Within BEEF-vdW, a sheet of NpO2F2 (two layers, parallel, O over O) is found to have a net magnetic moment of 0.20 μB per atom.